{"formula": "Gd3NiAlO7", "sg": "#173", "xc": "r²SCAN", "bulk modulus [GPa]": 123}
{"formula": "Pt2Hf8N7", "sg": "R3m", "xc": "r²SCAN", "bulk modulus [GPa]": 243}
{"formula": "Cs3Ca2F7", "sg": "#123", "xc": "r2SCAN+rVV10", "bulk modulus [GPa]": 47}
{"formula": "La3Lu3MoSb2", "sg": "#189", "xc": "r²SCAN", "bulk modulus [GPa]": 58}
{"formula": "VCoP", "sg": "#62", "xc": "r²SCAN", "bulk modulus [GPa]": 213}
{"formula": "La8O8NS2F", "sg": "P2/m", "xc": "r²SCAN", "bulk modulus [GPa]": 107}
{"formula": "LiBaSb", "sg": "P63/mmc", "xc": "r²SCAN", "bulk modulus [GPa]": 32}
{"formula": "Rb6Ta5V5O28", "sg": "#6", "xc": "r²SCAN", "bulk modulus [GPa]": 90}